DFT results

Ba₂F₁₀Ni₃ in C2/m (T = 300 K) was studied in r2SCAN+U, where its phonon frequency below which 50% of the heat is carried for a grain size of 100 nm equals 48 cm-1 and its phonon frequency below which 90% of the heat is carried for a grain size of 100 nm equals 255 cm-1. Within DFT (r2SCAN), AgO₂Y in P6₃/mmc (T = 600 K) is found to have a phonon frequency below which 50% of the heat is carried for a grain size of 100 nm of 90 cm-1 and a phonon frequency below which 90% of the heat is carried for a grain size of 100 nm of 232 cm-1. Within r2SCAN+U, CoFe₄O₈Zn in F4̄3m (T = 600 K) is found to have a phonon frequency below which 50% of the heat is carried for a grain size of 100 nm of 89 cm-1 and a phonon frequency below which 90% of the heat is carried for a grain size of 100 nm of 241 cm-1. Within DFT (r2SCAN), GeMgO₆Te in P3̄1c (T = 300 K) is found to have a phonon frequency below which 50% of the heat is carried for a grain size of 100 nm of 113 cm-1 and a phonon frequency below which 90% of the heat is carried for a grain size of 100 nm of 288 cm-1. Within DFT (r2SCAN), GeSi₆₄ in P4̄3m (T = 600 K) is found to have a phonon frequency below which 50% of the heat is carried for a grain size of 100 nm of 151 cm-1 and a phonon frequency below which 90% of the heat is carried for a grain size of 100 nm of 299 cm-1. Within r2SCAN+rVV10, Al₂MnTe₄ in I4̄2m (T = 600 K) is found to have a phonon frequency below which 50% of the heat is carried for a grain size of 100 nm of 45 cm-1 and a phonon frequency below which 90% of the heat is carried for a grain size of 100 nm of 85 cm-1. Within r2SCAN+rVV10, Gd₂S₂Te in P3̄m1 (T = 600 K) is found to have a phonon frequency below which 50% of the heat is carried for a grain size of 100 nm of 57 cm-1 and a phonon frequency below which 90% of the heat is carried for a grain size of 100 nm of 120 cm-1. Within DFT (r2SCAN), gallium trifluoride (GaF₃) in Cmcm (T = 600 K) is found to have a phonon frequency below which 50% of the heat is carried for a grain size of 100 nm of 75 cm-1 and a phonon frequency below which 90% of the heat is carried for a grain size of 100 nm of 378 cm-1.